Calculated properties

HSE06 gives a nearest-neighbor Si_C–F_i pair in 4H-silicon carbide (cubic-like C lattice site (k), N↑ − N↓ = 1 at charge +2 and 0 at charge +1 (moments in μB), local-minimum but not lowest-energy structure at charge +2) (remark: one charge is never the lowest (negative U); such values missed their lab check) a relaxation energy in charge state +2, from the equilibrium geometry of charge state +1 of 0.36 eV, a mean number of phonons emitted (Huang–Rhys factor) on relaxing in charge state +2 from the charge +1 geometry of 8.0, a 1D effective phonon energy ħΩ, charge +2, +2/+1 CCD of 37 meV, a relaxation energy in charge state +1, from the equilibrium geometry of charge state +2 of 0.41 eV, a mean number of phonons emitted (Huang–Rhys factor) on relaxing in charge state +1 from the charge +2 geometry of 8.7 and a 1D effective phonon energy ħΩ, charge +1, +2/+1 CCD of 41 meV.